{"compound": "pyrite platinum pernitride", "system": "Mn_Pt defect, 25% Mn", "method": "LDA", "net magnetic moment of the simulation cell (spin only) [μB]": 3, "highest spin magnetic moment among all atomic sites [μB]": 2.804}
{"compound": "Cd4Hg2Se5Te", "space_group": "P3m1", "system": "Ga substituting for Hg (site 2 of 2), 1 in 6", "method": "Hartree-Fock", "remark": "doubtful", "net magnetic moment of the simulation cell (spin only) [μB]": 0.000, "highest spin magnetic moment among all atomic sites [μB]": 0.000}
{"compound": "Bi₂Sb₂SeTe₅", "space_group": "C2/m, monoclinic", "system": "neutral v_Sb defect, 40-atom cell", "method": "r2SCAN+D3(BJ)", "remark": "doubtful", "net magnetic moment of the simulation cell (spin only) [μB]": 0.214, "highest spin magnetic moment among all atomic sites [μB]": 0.024}
{"compound": "cubic barium zirconate", "system": "P_O defect, 4.17% P", "method": "PBEsol", "net magnetic moment of the simulation cell (spin only) [μB]": 1, "highest spin magnetic moment among all atomic sites [μB]": 0.427}
{"compound": "CoB₂O₄ (cobalt metaborate)", "space_group": "C2/c, monoclinic", "system": "Sb_Co defect, 12.5% Sb", "method": "r2SCAN+rVV10", "remark": "not the ground state; doubtful: the cell isn't fully relaxed", "net magnetic moment of the simulation cell (spin only) [μB]": 20, "highest spin magnetic moment among all atomic sites [μB]": 2.662}
{"compound": "InGa₅Al₂As₈", "space_group": "R3m, rhombohedral", "system": "neutral v_As defect (site 5 of 8), 48-atom cell", "method": "r2SCAN+D3(BJ)-ATM", "remark": "doubtful", "net magnetic moment of the simulation cell (spin only) [μB]": 0.995}
{"compound": "reidite (ZrSiO4)", "space_group": "I41/a", "system": "H substituting for O, 1 in 16", "method": "r2SCAN", "net magnetic moment of the simulation cell (spin only) [μB]": 1, "highest spin magnetic moment among all atomic sites [μB]": 0.260}
{"compound": "KLaTi₂O₆", "space_group": "Imm2, orthorhombic", "system": "Ba_La defect, 1 in 4", "method": "HISS", "remark": "doubtful: the k-mesh, or the interpolation on it, may be too coarse", "net magnetic moment of the simulation cell (spin only) [μB]": 1, "highest spin magnetic moment among all atomic sites [μB]": 0.064}
{"compound": "CuSiO₃ (copper metasilicate)", "space_group": "Pmma, orthorhombic", "system": "Au_Cu defect, 1 in 6", "method": "rVV10", "remark": "not the ground state", "net magnetic moment of the simulation cell (spin only) [μB]": 4, "highest spin magnetic moment among all atomic sites [μB]": 0.644}
{"compound": "ordered Ga₀.₅Al₀.₅Cl₂", "space_group": "P2₁/c, monoclinic", "system": "Se_Cl defect (site 2 of 4), 1 in 16", "method": "rVV10", "net magnetic moment of the simulation cell (spin only) [μB]": 1, "highest spin magnetic moment among all atomic sites [μB]": 0.299}
{"compound": "NiCl₂ (nickel chloride)", "space_group": "P6₃mc, hexagonal", "system": "Sb_Ni defect, 1 in 18", "method": "MS-PBEl", "net magnetic moment of the simulation cell (spin only) [μB]": 33, "highest spin magnetic moment among all atomic sites [μB]": 1.576}
{"compound": "InGaSSe", "space_group": "R3m, rhombohedral", "system": "neutral v_In defect (next to 1 Ga and 3 S), 32-atom cell", "method": "GAM", "remark": "doubtful: the moment doesn't fit the electron count, so bands are partly filled on this k-mesh", "net magnetic moment of the simulation cell (spin only) [μB]": 0.833, "highest spin magnetic moment among all atomic sites [μB]": 0.116}